{"formula": "ordered NiSi0.25Ge0.75", "sg": "Pm, #6", "xc": "r2SCAN meta-GGA", "density of states within about 0.4 eV of the Fermi level [states/eV per atom]": 0.289}
{"formula": "SrAuSi3", "sg": "I4mm, #107", "case": "Si_Au^{0}, simulation box of 25 atoms", "xc": "r2SCAN meta-GGA", "density of states within about 0.4 eV of the Fermi level [states/eV per atom]": 0.221}
{"formula": "ordered Zr0.4Ti0.6N", "sg": "R-3m, #166", "case": "O_N (next to 6 Ti), dopant: O, 6.67%", "xc": "DFT-LDA", "density of states within about 0.4 eV of the Fermi level [states/eV per atom]": 0.391}
{"formula": "Li3In", "sg": "I4/mmm, #139", "case": "V_Li^{0} (site 1 of 2), simulation box of 32 atoms", "xc": "DFT (PBE)", "density of states within about 0.4 eV of the Fermi level [states/eV per atom]": 0.404}